Computed values

LuAl3 (P63/mmc), Cd substituting for Al, 1 in 18 | r²SCAN | substitution energy: 0.54 eV
NbPbS2 (P63/mmc, hexagonal), point defect I_S, 1/16 substitution | r²SCAN | substitution energy: 1.50 eV
TaV4Mo (F-43m, cubic), point defect Fe_V, 1/16 substitution | MACE-MPA-0 (machine-learned potential) | substitution energy: -0.20 eV
In6As5Sb (Pm, monoclinic), point defect Ge_As (site 4 of 5), 1/10 substitution | r²SCAN | substitution energy: 1.36 eV
delta-MoN (P63mc, hexagonal), point defect W_Mo (site 2 of 2), 1/16 substitution | PBEsol | substitution energy: 0.37 eV
ThWB4 (Cmmm, orthorhombic), point defect La_Th, 1/4 substitution | PBEsol | substitution energy: 0.51 eV
SnSi5C6 (P3m1, trigonal), point defect Al_Sn, 1/4 substitution | PBEsol+D3 (remark: doubtful: it includes the strain energy of another functional's geometry) | substitution energy: -2.08 eV
PdCoIr2Si8 (Cmmm, orthorhombic), point defect Fe_Ir, 1/4 substitution | LDA | substitution energy: 0.37 eV
AlBP2 (P-4m2, tetragonal), point defect Si_P, 1/16 substitution | PET-OMat-S (machine-learned potential) | substitution energy: 1.36 eV
Al2PAs (P-4m2), Zn substituting for Al (next to 4 P), 1 in 16 | PW91 (remark: doubtful: it includes the strain energy of another functional's geometry) | substitution energy: 1.50 eV
C15 ScNi2, point defect Cu_Ni, 1/16 substitution | PBEsol | substitution energy: 0.40 eV
orthorhombic Ag2Se, point defect S_Se, 1/8 substitution | SevenNet-0 (machine-learned potential) | substitution energy: 0.18 eV
MgFeB4 (P6/mmm), In substituting for Mg, 1 in 4 | PET-OMat-S (machine-learned potential) | substitution energy: 2.50 eV
ordered In0.25Ga0.75As (Amm2, orthorhombic), point defect Zn_In, 1/4 substitution | r2SCAN+rVV10 | substitution energy: 0.43 eV
InSb-I, point defect Cd_In, 1/16 substitution | MACE-MPA-0 (machine-learned potential) | substitution energy: 0.09 eV
Cd2Hg4S3Te3 (P3m1, trigonal), point defect Bi_S (next to 3 Cd and 1 Hg), 1/9 substitution | PBE (remark: doubtful: it includes the strain energy of another functional's geometry) | substitution energy: 1.82 eV
GaBSb2 (R3m, rhombohedral), point defect Se_Sb (next to 3 B and 1 Ga), 1/14 substitution | PET-OMat-S (machine-learned potential) | substitution energy: 0.56 eV
Si5Ge3 (P-43m), Ga substituting for Si (next to 3 Ge and 1 Si), 1 in 20 | PBE (remark: doubtful) | substitution energy: 0.23 eV
NiAgCu2Al2 (P4mm, tetragonal), point defect Au_Ni, 1/4 substitution | PET-OMat-S (machine-learned potential) | substitution energy: 0.39 eV
B20 RhSi (P213, cubic), point defect Ga_Si, 1/16 substitution | PBEsol (remark: doubtful: it includes the strain energy of another functional's geometry) | substitution energy: 0.36 eV
Al (Fm-3m), Sn substituting for Al, 1 in 27 | r²SCAN (remark: doubtful) | substitution energy: 1.25 eV
stishovite (SiO2) (P42/mnm, tetragonal), point defect N_O, 1/16 substitution | PBEsol | substitution energy: 4.62 eV
ordered Ge0.1Si0.9 (R3m, rhombohedral), point defect P_Si (site 9 of 9), 1/36 substitution | PET-OMat-S (machine-learned potential) | substitution energy: 0.14 eV
In4AlGaP4As2 (P2), Si substituting for As, 1 in 4 | MACE-MPA-0 (machine-learned potential) | substitution energy: 1.25 eV
diamond-cubic Ge (Fd-3m, cubic), point defect P_Ge, 1/54 substitution | LDA (remark: doubtful) | substitution energy: 0.22 eV
Li2ZnSi3 (Cm, monoclinic), point defect Al_Si (next to 3 Li and 4 Si), 1/12 substitution | PET-OMAD-S (machine-learned potential) | substitution energy: -0.18 eV
ordered ScIn0.5Ga0.5O3 (Cm, monoclinic), point defect N_O (next to 1 Ga), 1/18 substitution | r2SCAN+D3(BJ) (remark: doubtful: this method may have relaxed the cell to another structure than the given one) | substitution energy: 5.10 eV
trigonal Se (P3121, trigonal), point defect Sb_Se, 1/27 substitution | MACE-MPA-0+D3(BJ) (machine-learned potential) | substitution energy: -0.04 eV
PdNiGeSi (P21), Pt substituting for Ni, 1 in 8 | PBEsol | substitution energy: -0.15 eV
Pb3SSe2 (I4/mmm, tetragonal), point defect As_Se, 1/10 substitution | PBEsol | substitution energy: 1.60 eV
ordered Ge0.5Si0.5S2 (I-4, tetragonal), point defect Ga_Ge, 1/5 substitution | RPBE (remark: doubtful: it includes the strain energy of another functional's geometry) | substitution energy: 0.47 eV
GeBi2Te4 (R-3m, rhombohedral), point defect Sn_Bi, 1/8 substitution | rev-vdW-DF2 | substitution energy: 0.08 eV